Computed values

Compound & Theory & Remark & Tungsten-oxygen distance in the activated complex (bond being broken) [Å] & Transition-state imaginary-mode wavenumber with immobile slab atoms, sign dropped [cm-1] & Bader charge on the adsorbate in the transition state (net) [e] & Change in forward activation energy on including zero-point energy [eV] \\
\hline
the reaction WOI2* → WI2* + O* on W(110) & rev-vdW-DF2 & further bonds break past the saddle & 2.37 & 24 & -1.31 & -0.01 \\